First-principles data

1. TiPt5Ga (P4/mmm), (101) surface, ending in half a plane of Pt over Pt and Pt: r²SCAN outward relaxation of surface Pt atoms relative to the slab center -0.20 angstrom
2. K₂CdCr₂O₈·2H₂O (P1̄, triclinic), (110) face, top layer O, then O and H: r²SCAN surface energy 0.29 J m⁻²